Simulation summary

[r²SCAN] (100) Al2CoMn2B2 surface (space group Cmmm, No. 65), t_film = 4.3 Å: calculated bandgap = 0.00 eV
[HSE06] Sn2V, (0001)-cut slab, ca. 7 Å thick, outermost tin exchanged for germanium: calculated bandgap = 0.00 eV
[HSEsol] (11-20) CsClF6 surface (space group R-3m, No. 166), t_film = 14.3 Å: calculated bandgap = 4.09 eV
[HSEsol] AlAg2Pd2 (space group I4/mmm, No. 139): calculated bandgap = 0.00 eV
[r²SCAN+rVV10] (110) L10 HgPt surface, t_film = 16.8 Å: calculated bandgap = 0.00 eV
[HSE06] magnesium carbodiimide (space group Pnma, No. 62): calculated bandgap = 5.78 eV
[r²SCAN] CdHgSeTe (space group R3m), (11-20) surface, 8.9 Å film: calculated bandgap = 1.16 eV
[HSE06] Ag4Pd2InSb (space group Immm): calculated bandgap = 0.00 eV
[HSE06] InAg2Sr2, (101)-cut slab, around 9 Å in thickness, indices relative to the ordered structure's axes, outermost Sr exchanged for Ba: calculated bandgap = 0.00 eV
[HSEsol] Al5Cu4Rh, (110)-cut slab, film thickness ~9 Å, {310}-oriented with respect to the parent cubic axes, Ag in place of the outermost Cu: calculated bandgap = 0.00 eV
[HSE06] (010) Mo2V surface (space group P21/m, No. 11), t_film = 10.9 Å: calculated bandgap = 0.00 eV
[WC] (110) VTiO4 surface (space group C2221, No. 20), t_film = 9.2 Å: calculated bandgap = 0.00 eV